Simulation summary

At the mBEEF level, Al at the In position in La4RhIn [C2/c] (1 in 4) (remark: doubtful: it includes the strain energy of another functional's geometry) shows a substitution energy of 0.6 eV.

At the DFT (PBEsol) level, As at the N position (next to 4 Al) in Ga2Al3N4P [I-4m2] (1 in 20) shows a substitution energy of 3.9 eV.

At the r2SCAN meta-GGA level, Ag substituting for Cu in Ba2IrCuO6 [Fm-3m] (1 in 4) (remark: doubtful) shows a substitution energy of 1.6 eV.

At the PET-OMat-S (machine-learned potential) level, In at the Au position (8-fold site) in MgAu6 [P4/mmm] (1 in 24) shows a substitution energy of -0.6 eV.

At the PET-MAD-S 1.6 (machine-learned potential) level, Pb substituting for Mo in W4Mo [I4/m] (1 in 5) shows a substitution energy of 3.5 eV.

At the r2SCAN-L level, P at the N position (site 2 of 3) in Hf3Zr4N7 [R3] (1 in 14) (remark: doubtful: it includes the strain energy of another functional's geometry) shows a substitution energy of 3.2 eV.

At the HSE06 hybrid DFT level, Cu at the Sn position (site 1 of 2) in CdSn3Te4 [P4/mmm] (1 in 12) (remark: doubtful: the cells may differ in a second way, such as a distortion that only some of them made, so their differences needn't come from the stated change) shows a substitution energy of 0.4 eV.

According to DFT (PBEsol), S substituting for N in La9In3N2 [P-3m1] (1 in 4) has a substitution energy of -0.1 eV.

According to DFT (PBEsol), Al at the As position in Sc4AsTe3 [Cmmm] (1 in 4) has a substitution energy of 2.7 eV.

According to SevenNet-0 (machine-learned potential), Pt at the Si position in SiO2 [P6_322] (1 in 12) has a substitution energy of 9.8 eV.

According to optB88-vdW, Ge at the Al position (next to 6 Al, 2 Pt and 6 Rh) in Rh5PtAl6 [C2/m] (1 in 18) (remark: doubtful: it includes the strain energy of another functional's geometry) has a substitution energy of 2.2 eV.

According to r2SCAN meta-GGA, As at the Si position (site 2 of 2) in LaThPt4Si4 [C2/m] (1 in 12) has a substitution energy of -0.4 eV.

According to PET-OMat-S (machine-learned potential), Ag substituting for Hg (site 2 of 5) in Hg5ZnS6 [P3m1] (1 in 20) has a substitution energy of 0.4 eV.

According to HSE06 hybrid DFT, Au substituting for Zn in TiZnIn2 [P4/mmm] (1 in 8) has a substitution energy of -0.6 eV.

At the BEEF-vdW level, Ni substituting for Ag (8-fold site) in Mg5Ag4Cu [P4/mmm] (1 in 16) (remark: doubtful: it includes the strain energy of another functional's geometry) shows a substitution energy of 0.2 eV.

According to r2SCAN+D3(BJ)-ATM+SOC, Sr at the Cs position in CsRbAs3 [Fmmm] (1 in 6) (remark: doubtful: it includes the strain energy of another functional's geometry) has a substitution energy of 0.3 eV.

At the r2SCAN meta-GGA level, Mn at the Nb position in Ba2LaNbO6 [C2/m] (1 in 4) shows a substitution energy of 5.8 eV.

At the DFT (PBEsol) level, Si at the Al position in La3TiAlS7 [P6_3] (1 in 4) shows a substitution energy of 1.4 eV.

According to r2SCAN+D3(BJ), Zn substituting for Cu in NaCuHf2Se5 [P21/m] (1 in 4) has a substitution energy of 0.2 eV.

At the MACE-MPA-0 (machine-learned potential) level, Ti substituting for Ta in TaRhSi [Pnma] (1 in 8) shows a substitution energy of -0.5 eV.

According to r2SCAN+SOC, Li at the Ga position in Cu6ZnGa [P-6m2] (1 in 6) (remark: doubtful: it includes the strain energy of another functional's geometry) has a substitution energy of 0.4 eV.

According to DFT (PBEsol), Ta substituting for Sr in tetragonal SrHfO3 [I4/mcm] (1 in 8) has a substitution energy of 7.3 eV.

At the DFT-LDA level, Y substituting for La (6-fold site) in La4Ti3O12 [R-3] (1 in 12) (remark: doubtful: it includes the strain energy of another functional's geometry) shows a substitution energy of 0.0 eV.

According to r2SCAN+rVV10, Ge at the Sb position (site 3 of 4) in Na3InSb2 [P2_1/c] (1 in 16) has a substitution energy of 1.4 eV.

According to HSE06 hybrid DFT, Br substituting for I in Cu2HgI4 [P-42m] (1 in 16) (remark: doubtful: it includes the strain energy of another functional's geometry) has a substitution energy of -0.2 eV.

At the HSE06 hybrid DFT level, Ag at the Rh position in ScHfIrRh [F-43m] (1 in 8) shows a substitution energy of 2.0 eV.

At the rev-vdW-DF2 level, Ta at the Sr position in SrHgPb [Cmc2_1] (1 in 8) shows a substitution energy of 4.9 eV.

According to r2SCAN meta-GGA, Cd at the Si position in wadsleyite (Mg2SiO4) (1 in 8) has a substitution energy of 9.6 eV.

At the r2SCAN meta-GGA level, Al substituting for Ag in alpha′-Ag3In [Pm-3m] (1 in 24) (remark: doubtful) shows a substitution energy of 0.1 eV.

At the r2SCAN meta-GGA level, Sb at the S position (site 1 of 3) in Ge2SSe [P3m1] (1 in 12) (remark: doubtful: it includes the strain energy of another functional's geometry) shows a substitution energy of 1.0 eV.

According to DFT (PBEsol), Zr at the Ga position in Cr2GaC MAX phase (1 in 8) has a substitution energy of -0.1 eV.

According to r2SCAN meta-GGA, Ag at the Mg position in MgScPt [P31m] (1 in 9) has a substitution energy of 0.6 eV.